First-principles data

Sr2CaO3 (Fddd), holes by HSE06 with spin–orbit coupling -> thermopower S with 1e+18 carriers/cm³ at 600 K 791 μV/K, thermopower S with 1e+19 carriers/cm³ at 600 K 593 μV/K, thermopower S with 1e+20 carriers/cm³ at 600 K 397 μV/K, thermopower S with 1e+21 carriers/cm³ at 600 K 214 μV/K
CsCO2N5 (#15), negative charge carriers (e⁻) by HSE06 with spin–orbit coupling (remark: The electrons are so heavy that they may hop rather than move in bands, which the calculation assumes) -> thermopower S with 1e+18 carriers/cm³ at 300 K -780 μV/K, thermopower S with 1e+19 carriers/cm³ at 300 K -582 μV/K, thermopower S with 1e+20 carriers/cm³ at 300 K -384 μV/K, thermopower S with 1e+21 carriers/cm³ at 300 K -193 μV/K